Task: estimate the PW6B95-D3(BJ)//ωB97X-D3(BJ) result for the gas-phase proton-transfer reaction Ta(CH3)3Cl2 + CH3OH → Ta(CH3O)(CH3)2Cl2 + CH4 (remark: the same calculation in ωB97M-V missed its lab check on transition metals' reaction enthalpies).
Answer: enthalpy change from reactants to products at 298 K -179.7 kJ mol⁻¹

Q: What does rev-vdW-DF2 give for an ordered monolayer of the amine C12H27N (R-NH2 → RNH2*, R = dodecyl) on bare Ir(111) (5.24 molecules per nm², 1 per cell)?
A: The tail gauche bond count is 0 per cell, the avg. no. of bonds to substrate is 1 per molecule and the N_ads–Ir_surf bond distance is 2.18 Å.

Task: estimate the DFT-r2SCAN result for the 20 non-hydroxyl O atoms (those within 4 Å of the defect) at an O vacancy holding two H (charge +2; as one H on metal and a hydroxyl; the missing O was bonded to 2 Ga; nearest metals Ga at 1.8 Å, Ga at 2.0 Å, Ga at 2.7 Å, In at 3.3 Å and In at 3.5 Å) in a-InGaO (In:Ga = 1:2) (remark: not checked against measurements; a learned potential made the glass; without the cell's charged background, about 0.2 eV higher per unit of positive charge).
Answer: average initial-state O 1s core-level binding energy shift relative to the same atoms in the defect-free structure 0.16 eV

Task: estimate the LDA on r2SCAN+rVV10 geometries result for a shorted capacitor of polar (Pca21) Hf0.5Zr0.5O2 (001) between W(110) electrodes (8 cation planes thick, ordered alloy, bcc W strained to fit the film, abrupt single-domain model, polarization counted from cubic fluorite, polarized from bottom to top, with one added O atom between cation planes 7 and 8 from the bottom, one per 79 Å², neutral cell) (remark: not checked against measurements).
Answer: defect formation energy of the additional O, from O2 at 0 K, without corrections -2.87 eV

Q: What does r2SCAN+rVV10 give for the reaction SbH3(g) → SbH2* + H* (dissociative adsorption; SbH2 goes to the In atom and H to the P atom) at two bonded surface atoms (bare In and bare P) on bare InP (110) surface (1.47 nm² cell) (remark: this method missed its lab check on barriers)?
A: The activation energy from the adsorbed state is 0.97 eV, the TS energy relative to isolated reactants is 0.30 eV and the E_a,rev is 1.51 eV.

Task: estimate the one-shot HSE06 on r2SCAN+rVV10 orbitals and geometries result for a freestanding (111)-oriented ZrO2 thin film 6 cation layers thick, cut from the ferroelectric orthorhombic Pca2_1 phase (polar axis c, 1×2 cell, with 2 × (OH⁻ added on the positive face and H⁺ added on the negative face), doped with 2 Y for Zr and 1 O vacancy per 92 Å² cell, dopants in the outermost cation layer at the polarization's negative face) (remark: not checked against measurements; includes a lasting rearrangement of the host).
Answer: energy to dissolve bixbyite Y2O3 in the host and precipitate monoclinic ZrO2 -0.621 eV per Y

Q: What does DFT-r2SCAN give for 4H-SiC (P63mc) with Se on 6.25% of the C sites (3.0×10²¹ cm⁻³) (periodic array of neutral dopants, site beside 4 Si (hexagonal), at the undoped r2SCAN lattice, site symmetry 3m, no spin-orbit coupling) (remark: not checked against measurements; the structure may be peculiar to so small a cell; another form is close in energy, and other methods may prefer it)?
A: The theoretical ⟨E⟩ − E_v of the impurity band in the bandgap is 0.96 eV, the theoretical energy of the in-gap impurity band bottom with respect to the valence band edge is 0.00 eV, the theoretical in-gap impurity band maximum above the valence band edge is 1.52 eV, the fractional occupation of the impurity band in the band gap is 100 %, the projection of the in-gap impurity band onto the Se atom is 10 % and the weight on the first coordination shell of Se of the impurity band (IB) within the bandgap is 36 %.

Q: What does BEEF-vdW on rev-vdW-DF2 geometries give for an ordered monolayer of C6H6O (R-OH → RO* + ½ H2, R = phenyl) on adsorbate-free Mo(110) surface (3.58 molecules per nm², 1 per cell) (remark: this kind of calculation missed its lab check; such changes were mostly too negative; a ring has leant over, and binds through its carbons)?
A: The WF shift vs. uncoated substrate is -1.04 eV.